* CsCl-type NdZn(111) on top of hexagonal Ru(10-10), fit 2: r2SCAN+rVV10 W_sep 4.00 J/m², minimum distance across the interface d_min 2.52 Å, interfacial contact potential -1.17 eV
* cubic HfRu(110) on top of rhombohedral RbNdO2(10-14): r2SCAN+rVV10 (remark: this method failed a lab check: work of separation) W_sep 1.29 J/m²
* cubic TiW(110) [bcc (110)] on top of tetragonal MgF2(110): r2SCAN+rVV10 (remark: this method failed a lab check: work of separation) W_sep 1.20 J/m²
* tetragonal K2HgO2(001) on top of tetragonal SnO2(100): r2SCAN+rVV10 W_sep 0.408 J/m², minimum distance across the interface d_min 2.73 Å, potential step due to the interface dipole -2.88 eV